Simulation summary

Compound & Space group & Case & Method & Result \\
\hline
monoclinic VMoNbS$_{6}$ & Cm & -1% biaxial strain in the (001) plane & MGGAC & density of states N(E) averaged over approximately E$_{F}$ ± 0.2 eV 0.297 states/eV per atom \\
ZrSiC2 & P3m1 & - & HSE06 & computed electronic band gap 1.51 eV \\